Simulation summary

Ni substituting for Si at the coincidence interface of tetragonal WSi2(110) with Ti-terminated TiN(111) (one solute atom per 0.71 nm², matched at 4:9 surface cells, rotated by 0.2°, TiN strained by 1.2% and 0.4%) was studied in DFT (r2SCAN) (remark: this method missed its lab check; an idealized interface, with no sites tried inside the TiN; the conductor would break within itself first), where its Rice-Wang change in work of separation per solute atom, solute on the WSi2 fracture surface (negative if embrittling) equals -0.67 eV and its areal change in work of separation caused by the solute (negative if embrittling), solute on the WSi2 fracture surface equals -0.15 J/m². He trapped at a vacancy of Si in ZrSi2 (space group Cmcm) (the lowest of the inequivalent Si sites, He next to 4 Zr and 6 Si) was studied in DFT (r2SCAN), where its shortest helium-zirconium distance equals 2.66 Å, its shortest helium-silicon distance equals 2.73 Å and its He–vacancy distance (vacancy on the nearest ideal Si site) equals 0.77 Å. Within hybrid DFT (HSE06), a pair made of germanium incorporated on the silicon sublattice and phosphorus incorporated on the silicon sublattice (Ge_Si–P_Si) in beta-Si3N4 (spin state with total moment 0 μB for defect charge -1 and 1 μB for defect charge -2, metastable form of the defect at charge -2) (remark: it has rearranged away from the named sites; one charge is never the lowest (negative U)) is found to have a ΔQ (-1/-2) of 2.71 amu^½ Å and a maximum ionic displacement between the -1 and -2 charge states of 0.34 Å. An O vacancy (charge 0; 0.4 Å into the amorphous HfSiO4 from the interface; nearest its centre are Si at 1.3 Å, Hf at 1.6 Å and O at 2.1 Å) in a stack of Si(001)–HfSiO4 interface was studied in PBEsol on HSE06 geometries (remark: atoms' shifts narrowly missed their lab check; one small model of the interface), where its initial-state shift in the 2p binding energy of one silicon atom caused by the defect centered 3.0 Å away equals 0.07 eV, its initial-state shift in the 2p binding energy of one silicon atom caused by the defect centered 3.1 Å away equals 0.05 eV, its initial-state shift in the 1s binding energy of one oxygen atom caused by the defect centered 3.3 Å away equals 0.14 eV, its initial-state shift in the 2p binding energy of one silicon atom caused by the defect centered 3.4 Å away equals -0.28 eV, its defect-induced O 1s XPS binding energy shift in the initial-state approximation, averaged over the 2 atoms forming the lower-valued of 2 sets located 3.9 Å from the center of the defect equals 0.00 eV and its defect-induced ΔEB(O 1s) (initial state, one atom 3.9 Å from the defect center, higher of 2 distinct values there) equals 0.04 eV. an extra Bi atom in amorphous Ta75Si25 (relaxed from the largest voids, mean over sites) was studied in PBEsol on r2SCAN geometries (remark: not checked against measurements; a learned potential made the glass), where its solution energy relative to bulk Bi equals 2.65 eV. A pair made of sulfur incorporated on the carbon sublattice and a carbon self-interstitial (S_C–C_i) in 4H-SiC (space group P6_3mc) (at a hexagonal (h) C lattice site, total spin moment 1 μB in the +1 charge state and 0 μB in the 0 charge state, a metastable rather than ground state in the 0 charge state) was studied in r2SCAN + one-dimensional multiphonon theory with HSE06 coupling (remark: other routes probably dominate; depends on where the coupling is taken; such values missed their lab check badly, and real capture can be far faster), where its direct NMP electron capture cross section, 300 K, charge state +1 equals 5.3e-18 cm². one N atom replacing one O atom in amorphous In-Zn oxide (In:Zn atomic ratio 1:2) (on the oxygen site formerly bound to zinc at 2.00 and 2.09 Å and to indium at 2.08 and 2.09 Å) was studied in DFT (r2SCAN) (remark: a learned potential made the glass; not checked against measurements, and a related check on crystals missed; one site in one model; may include the glass's own relaxation; a lower form of another sort isn't counted), where its (+/-) CTL above the VBM equals 0.96 eV. Within binary-encounter-Bethe (BEB) theory on G0W0 levels//ωB97X-D3(BJ), gaseous CoBr2 (name: cobalt dibromide) (remark: not checked against measurements) is found to have a total cross section for ionization by electron impact at 100 eV of 10.9 Å², a total cross section for ionization by electron impact at 200 eV of 8.74 Å², a total cross section for ionization by electron impact at 500 eV of 5.29 Å² and a total cross section for ionization by electron impact at 1000 eV of 3.27 Å². Within r2SCAN+rVV10, MgCp2 adsorbed on bare β-Ga2O3(010) (not dissociated, surface concentration 0.73E14 cm-2) (remark: partly dissociated, with a bond stretched by over 18%; the surface is metastable, as it has a lower form; a bond of the surface opens) is found to have a substrate deformation energy E_def,sub of 2.38 eV, an adsorbate contribution to the deformation energy of 4.08 eV, an adsorbate-surface interaction energy E_int at the adsorbed geometry of -10.62 eV and an adsorption energy contribution from nonlocal vdW correlation of -0.57 eV. An O atom (bonded to 1 Ga and 3 Zn; 3.53 Å from the defect) at interstitial H (charge +1; as a hydroxyl; nearest metals Ga at 2.5 Å, In at 2.6 Å, In at 2.7 Å, Ga at 2.9 Å and Zn at 3.0 Å) in amorphous In-Ga-Zn oxide (In:Ga:Zn = 1:1:2) was studied in HSE06 on r2SCAN geometries (remark: such values missed their lab check; a learned potential made the glass; the sign means little, as η is near 1), where its ¹⁷O NMR quadrupolar coupling parameter C_Q equals -3.63 MHz. Within rev-vdW-DF2, the band of the scissor of CH2 bonded to C and N (mixed with the scissor of CH2 bonded to two C; 3 modes per cell) at the reacting site after the step O-H* + SiMe3(NC4H8) → O-SiMe2(NC4H8)* + CH4 on α-cristobalite SiO2(101) slab bearing 4.9 single silanols (≡Si-OH) per square nanometer of surface (1.6 nm² supercell) (remark: not checked against measurements; the product may have lower forms) is found to have an out-of-plane IR intensity per cell of 1.4 km/mol. Within r2SCAN+rVV10, La-doped polar orthorhombic HfO2 (Pca2₁) with La on 6.25% of cation sites and charge-compensating vacancies on 1.56% of O sites (in-plane lattice fixed to the polar phase's (001) plane at +1% biaxial strain, most stable orientation of this phase, one Hf30La2O63 special quasirandom structure) is found to have an average Bader charge of La of 2.14 e, an average Bader charge of Hf of 2.73 e and an average Bader charge of O of -1.37 e. Within harmonic transition-state theory on optB88-vdW//rev-vdW-DF2, the Langmuir–Hinshelwood step SiH4* + F* → SiH3* + HF* on the (111) surface of Rh precovered with 11.9 F per nm² (1.01 nm² surface supercell) (remark: the same calculation in rev-vdW-DF2 missed its lab check on clean surfaces' barriers; it may split as it lands; a lower path, on which other bonds change too, may exist) is found to have a log10(kf/s⁻¹) at 200 °C, per site at unit coverages of 2.4, a log10(kf/s⁻¹) at 300 °C, per site at unit coverages of 4.1 and a log10(kf/s⁻¹) at 400 °C, per site at unit coverages of 5.3. ZrO2 (polar orthorhombic, No. 29) doped with Ca and Ta on 6.25% and 12.5% of the cation sites respectively (zero stress, single Zr26Ta4Ca2O64 SQS cell, homogeneous polarization switching with polar and spacer layers interchanged) was studied in DFT (r2SCAN) (remark: the same calculation in r2SCAN+rVV10 missed its lab check; the saddle didn't fully converge; another path to the same state is lower; real films switch at far lower fields), where its theoretical intrinsic coercivity from the steepest slope of the polarization-reversal path, forward equals 6.7 MV/cm and its theoretical intrinsic coercivity from the steepest slope of the polarization-reversal path, backward equals 7.6 MV/cm. Within hybrid DFT (HSE06), interstitial hydrogen (H_i) in luzonite Ga0.75Al0.25As (space group P-43m) (atomically ordered alloy) is found to have a shortest H–As bond length, q = +1 of 1.52 Å and a shortest H–Al bond length, q = -1 of 1.72 Å. Within B2GP-PLYP-D3(BJ)//ωB97X-D3(BJ), the gas-phase dissociative electron attachment e⁻ + Fe(chd)(CO)3 → Fe(CO)3⁻ + chd (chd: 1,3-cyclohexadiene) (remark: not checked against measurements; the double hybrid and the other functionals disagree; a ground state's spin is unsure; spin-contaminated) is found to have a thermochemical reaction threshold ΔE(0 K) of 2.35 eV. the aqueous reaction of H3PO4 with SiF3–N(SiH3)2 (a molecular model of silicon nitride) to cleave the Si–N linkage (microsolvated by 2 extra waters, 1 mol/L etchant, associative route) was studied in ωB97M-V/SMD//B3LYP-D4 (remark: this method missed its lab check; in ωB97M-V/SMD it lies below a neighboring minimum, so is no barrier from that side), where its Gibbs energy ΔG of transition state 2 (transfer of hydrogen) relative to the infinitely separated reactants at 25 °C equals 20.6 kJ mol⁻¹. Cl on O's site next to N on O's site in Cu2O (space group Pn-3m) (charge 0, atom: Cl with 4 Cu at 2.14 to 2.80 Å, part of the defect) was studied in DFT (r2SCAN), where its QTAIM atomic charge of Cl in the ground state equals -0.54 e. In_As near the HfO2/In-terminated InAs(001) interface (1.1 Å into the InAs from interface 2, the lower cation-terminated (001) face of InAs against HfO2, at a site bonded to 4 In) was studied in hybrid DFT (HSE06) (remark: one site in one model), where its total spin moment in charge state 0 equals 0.00 μB, its length of the shortest bond formed by the In atom, with O, charge state 0 equals 2.236 Å and its IAO charge of the In atom, charge state 0 equals 0.06 e. Within rev-vdW-DF2, the reaction Ti(CH3)Cl3* → Ti(CH2)Cl3* + H* on Al-terminated γ-TiAl(110) precovered with 8.8 H per nm² (1.37 nm² surface supercell) is found to have a carbon-hydrogen distance in the activated complex (bond being broken) of 1.69 Å, a rigid-slab imaginary frequency at the first-order saddle point, given as a positive number of 1060 cm⁻¹, a net Bader charge on the adsorbate in the activated complex of -2.37 e and an E_ZPE(TS) − E_ZPE(IS) of -0.18 eV. Within DFT (r2SCAN), BeTe (space group F-43m) ((111)[1-10] shear loading, all other σij = 0) is found to have a strain normal to the shear plane at 21% shear strain of 0.9 %, a strain normal to the shear plane at 24.5% shear strain of 1.0 %, a strain normal to the shear plane at 28% shear strain of 1.0 %, a strain normal to the shear plane at 31.5% shear strain of 1.0 %, a strain normal to the shear plane at 35% shear strain of 1.1 % and a strain normal to the shear plane at 37.2% shear strain of 1.3 %. Within HSE06 on r2SCAN geometries, an O atom (bonded to 3 Ga; 3.04 Å from the defect) at an O vacancy (charge +2; the missing O was bonded to 3 Ga; nearest metals Ga at 1.9 Å, Ga at 2.1 Å, Ga at 2.4 Å, Ga at 3.3 Å and Ga at 3.3 Å) in amorphous In-Ga-Zn-O (In:Ga:Zn = 1:3:2) (remark: such values missed their lab check; a learned potential made the glass; includes a lasting rearrangement of the glass) is found to have a ¹⁷O NMR quadrupolar coupling parameter C_Q of 4.90 MHz. An O atom (bonded to 2 In and 2 Zn; 2.78 Å from the defect) at an O vacancy with one H 4.0 Å away (charge -1; as H on metal; the missing O was bonded to 2 In and 2 Zn; the metals nearest to the vacant site are In at 1.3 Å, In at 1.7 Å, In at 2.8 Å, Zn at 3.8 Å and Ga at 3.8 Å) in amorphous In-Ga-Zn oxide (In:Ga:Zn = 3:1:2) was studied in DFT (r2SCAN) (remark: such values missed their lab check; a learned potential made the glass; metals trap two of the electrons, and in HSE06 such forms are almost never as stable as charge +1), where its ¹⁷O NMR quadrupolar coupling parameter C_Q equals 0.78 MHz and its asymmetry ηQ of the quadrupole coupling tensor equals 0.79. Within r2SCAN+rVV10, a single W adatom on Ru(0001) with Au in a quarter of its top layer (remark: not checked against measurements; the slab's magnetism may be an artefact; the added element's arrangement is assumed) is found to have an adatom migration barrier for hopping in the most favorable direction of 2.173 eV. the reaction Co(CH2CHCH2)(CO)3* → Co(CO)3* + CH2CHCH2* on Co/Si-terminated CoSi(100) precovered with 5.1 CH3 per nm² (1.56 nm² cell) was studied in RPBE//rev-vdW-DF2 (remark: the barrier may be too high, as the path starts above the reactants' lowest state; the reactant is unbound in this method, so this means little), where its intrinsic activation energy of the surface step, from the adsorbed reactant equals 1.89 eV. the reaction of Pt(CH2CHCH2)2 with CH3CH2OH to form Pt(CH2CHCH2)(CH3CH2O) and CH3CHCH2 in the gas phase was studied in transition-state theory with Eckart tunneling on ωB97M-V//ωB97X-D3(BJ) (remark: this method missed its lab check on rates), where its decadic logarithm of the reaction rate constant in cm³ per molecule per second at 100 °C in the high-pressure limit equals -23.6, its decadic logarithm of the reaction rate constant in cm³ per molecule per second at 200 °C in the high-pressure limit equals -21.7, its decadic logarithm of the reaction rate constant in cm³ per molecule per second at 300 °C in the high-pressure limit equals -20.5 and its decadic logarithm of the reaction rate constant in cm³ per molecule per second at 400 °C in the high-pressure limit equals -19.6. Within r2SCAN+rVV10, Ca-Sn codoped zincblende AlN with 8.33% and 8.33% of the cations replaced, respectively (σ = 0, single SQS configuration, Al40Ca4Sn4N48) (remark: not checked against measurements) is found to have a lattice constant a of 4.479 Å. Within ωB97X-D3(BJ), the reactant complex of the gas-phase ligand exchange ReCl5 + SiH3N(CH3)2 → Re(N(CH3)2)Cl4 + SiH3Cl (triplet) is found to have a scissile Re–Cl bond distance of 2.30 Å, a bond order (Mayer) of the Re–Cl bond broken on going from reactants to products of 1.02, a scissile Si–N bond distance of 1.81 Å, a bond order (Mayer) of the Si–N bond broken on going from reactants to products of 0.85, a Re-N bond distance (bond that forms during the reaction) of 2.29 Å and a bond order (Mayer) of the Re–N bond formed on going from reactants to products of 0.42. Within DFT (r2SCAN), B on Ga's site next to interstitial Ga in wurtzite GaN (space group P63mc) (charge +1, Cs symmetry, local vibrational mode: the highest of 2, mainly a stretch of N-B) is found to have a harm. freq. of 1804 cm⁻¹, an ω_harm (defect B: ¹¹B → ¹⁰B) of 1859 cm⁻¹ and a harmonic wavenumber after ¹⁴N → ¹⁵N isotope substitution at an N site 1.27 Å from the defect B atom of 1781 cm⁻¹. an isolated Sn adatom on Hf(0001) was studied in transition-state theory on PBEsol (remark: the same calculation in r2SCAN+rVV10 missed its lab check on barriers; only a scale, as the barrier is under 3 kT), where its k_hop per path along the easiest direction (T = 400 °C) equals 9.7e+10 s⁻¹. A surface N atom (bonded to 3 Al, and to Si of the adsorbate; 0.2 Å above the adsorbate-free surface's top heavy atom) beside the adsorbed product of the step Si2Cl6 → SiCl3* + SiCl3* (SiCl3 = trichlorosilyl) on clean AlN(10-10) surface (1.08 nm⁻² coverage) was studied in r2SCAN+rVV10 (remark: the product may have lower forms), where its minimum N–Al bond length equals 2.00 Å, its largest bonded N–Al distance equals 2.03 Å and its N–Si bond length to the adsorbate equals 1.69 Å. A neutral Te atom on Si's site in H-passivated Si(001)-(2×1) with +3.0% biaxial in-plane strain (surface cell area 2.51 nm²) was studied in r2SCAN+rVV10 (remark: this method missed its lab check), where its E(top layer) − E(layer 9) equals 0.68 eV, its E_seg, 9th → 2nd layer (negative if favorable) equals -0.35 eV, its third-layer segregation energy between the dimer rows, referenced to the ninth layer, negative if favourable equals -0.08 eV, its segregation energy from layer 9 to layer 3 (beneath a dimer row), negative if favorable equals 0.00 eV, its ΔE(9→4) between dimer rows, negative when favorable equals -0.01 eV and its energy of the atom in the fourth layer under a dimer row relative to the ninth layer equals 0.06 eV.